Calculated properties

am-InGaZnO$_{4}$, Zn atom (bonded to 4 O and 1 H; to 4 O without the defect; 1.77 Å from the defect) at interstitial H (charge -1; as H on metal; nearest metals Zn at 1.6 Å, Zn at 1.8 Å, In at 2.7 Å, In at 2.7 Å and Zn at 3.2 Å)
functional: LAK on r2SCAN geometries
remark: such values missed their lab check; a learned potential made the glass; usually not the lowest form at this charge; includes a lasting rearrangement of the glass
quadrupole coupling C_Q of ⁶⁷Zn: -13.3 MHz